Calculated properties

[RuO(OH)4](aq) + C2H2O4 ⇌ [RuO2(C2O4)(H2O)](aq) + 2 H2O, ligand, in any protonation state: oxalate by r2SCAN-D4/SMD//B3LYP-D4 with 12 explicit outer waters (remark: not checked against measurements, and ωB97M-V/SMD's mean absolute error on binding constants is 2.5 log units; a structure keeps a stray imaginary mode) → decimal logarithm of the equilibrium constant K at 25 °C 2.2
formation of [VO(C6H6O7)(OH)(H2O)] and H2O from [VO(OH)3] and C6H8O7 in aqueous solution, ligand, in any protonation state: citrate by LC-ωPBE-D3(BJ)/SMD//B3LYP-D4 with no outer waters (remark: not checked against measurements, and ωB97M-V/SMD's mean absolute error on binding constants is 9.3 log units) → decimal logarithm of the equilibrium constant K at 25 °C 0.4